Neutral S on the Se site (site 3 of 3) in trigonal S5Se3VW3 (P3m1, #156) (36-atom simulation cell, with respect to the elemental phases) was studied in r²SCAN (remark: doubtful: it includes the strain energy of another functional's geometry), where its formation energy equals -0.60 eV.

Within r²SCAN, the monoclinic CaPSe3 (100) surface (P21/c, #14) (11.3-Å-thick slab) is found to have an IP of 5.70 eV.